First-principles data

AlCo3 (space group No. 221) ((001) plane strained biaxially by -1.5%) was studied in EAM (force field), where its cell volume per atom equals 9.6 Å³ per atom. BaHfAsPO8 (space group No. 8) (biaxially strained by +2.4% in the (100) plane, cell otherwise fixed) was studied in DFT-PBEsol (remark: doubtful), where its reciprocal of the direction-averaged inverse hole effective mass equals 3.811 m_e. Within DFT-HSE06, Pd5Ag2Cu2Sn3 (space group No. 44) (+2.4% strain along [001], no Poisson relaxation) is found to have a calculated electronic band gap of 0.00 eV. Al8P5As3 (space group Amm2) (on the lattice of Al8P5Sb3) was studied in DFT-PBEsol (remark: doubtful), where its electron band mass equals 0.33 m_e. Within PET-MAD-S 1.6 (machine-learned potential), Ca2LaInSi (space group I4mm) is found to have a Hill shear modulus of 22.81 GPa, a VRH Young's modulus of 59.39 GPa, a c11 of 67.62 GPa, a c12 of 41.88 GPa, a c13 of 32.39 GPa and a c33 of 105.9 GPa. Ca2HfTiO6 (space group No. 127) was studied in optB88-vdW, where its ΔE relative to the I4/m configuration equals 4.277 meV per atom. Mo4IrPt2Ni (space group No. 38) was studied in DFT-PBEsol, where its DOS near E_F (about ±0.2 eV) equals 0.953 states/eV per atom. Within r2SCAN+D3(BJ), C8H18N2S4 (space group C2/m) is found to have a reciprocal of the direction-averaged inverse hole effective mass of 2.664 m_e. Within r2SCAN+rVV10, FeS (space group No. 194) (lattice parameters set to VS values) is found to have a net spin moment of 1.68 μB/atom. Within BEEF-vdW, BaSeP2O8 (space group No. 12) ((001) plane strained biaxially by -1.5%) is found to have a calculated direct band gap of 3.100 eV. Fe3Ni2 (space group P4/mmm) was studied in DFT-PBEsol, where its E_f equals -0.02 eV/atom. Within DFT-r2SCAN, Sc2MnCuSi4 (space group No. 38) ((001) plane strained biaxially by +2.4%) is found to have a calculated electronic band gap of 0.00 eV.